DFT results

HSE06 predicts that a neutral zinc vacancy in trigonal Ca1 Ge1 Zn1 in P31m (27 atoms per supercell, pure elements as reference) (remark: doubtful: it includes the strain energy of another functional's geometry) has an energy of formation of 1.4 eV.

HSE06 predicts that hexagonal Au3 Mn1(0001) in P6_3/mmc (7.0 Å slab) (remark: not the ground state; doubtful) has a work function of 4.7 eV.

PBEsol predicts that trigonal Li3 Pr1 Sb2 in P-3m1 has a density of electronic states g(E) within roughly 0.2 eV on either side of the Fermi level of 1.191 states/eV per atom, a near-EF spin polarization of 97.11 % and a maximum local spin moment of 2.093 μB.

r2SCAN+rVV10 predicts that a neutral platinum vacancy (site 1 of 5) in triclinic Cu3 Pt5 in P1 (simulation box of 24 atoms) has a density of electronic states g(E) within roughly 0.4 eV on either side of the Fermi level of 0.856 states/eV per atom.

r2SCAN predicts that RbSnCl3 in P21/m has a computed minimum direct band gap of 3.454 eV.

MS1 predicts that a neutral Si interstitial in SnSi9 in I-4 (30-atom cell, Sn-rich) (remark: doubtful: it includes the strain energy of another functional's geometry) has an energy of formation of 4.7 eV.

r2SCAN+D3(BJ) predicts that Y6Au5Sn in Cmmm has a ΔHf of -0.9 eV per atom.

LDA gives tetragonal Ga1 P1 Ru2 in P4/mmm a density of electronic states g(E) within roughly 0.4 eV on either side of the Fermi level of 0.285 states/eV per atom.

r2SCAN predicts that zirconium incorporated on the strontium sublattice in cubic SrFeO3 (Zr doping level: 25%) has an atomic volume change ΔΩ/Ω0 of 2.256 %.

r2SCAN predicts that rhombohedral Ge2 Mn3(10-11) in R-3m (4.2 Å slab) (remark: doubtful) has a γ_surf of 1.1 J m⁻².

r2SCAN+rVV10 predicts that a neutral lithium vacancy (6-fold site) in monoclinic Li2 Mn1 O6 Te1 in C2 (30 atoms per supercell, pure elements as reference) has an energy of formation of 4.5 eV.

HSE06 gives trigonal Cr1 H6 Mg1 Rb2 in P-3m1 a computed E_gap of 2.0 eV.